{"formula": "BCl₃ on the bare 4H-SiC(112̄0) surface", "case": "0.93 intact molecules per nm²", "xc": "r2SCAN+rVV10", "remark": "at best metastable, as a reacted form is lower in r2SCAN+rVV10", "adsorbate net charge from Bader analysis [e]": -0.16, "E_vac(after adsorption) − E_vac(before adsorption) [eV]": -0.02}
{"formula": "RuCp2 adsorbed on AlN(0001), with OH on three in four of the top Al atoms and H2O on the rest", "case": "1.00 intact molecules per nm²", "xc": "r2SCAN+rVV10", "remark": "the slab has an unscreened polarization field; the surface is metastable, as it has a lower form; a bond of the surface opens", "adsorbate net charge from Bader analysis [e]": 0.00, "E_vac(after adsorption) − E_vac(before adsorption) [eV]": 0.00}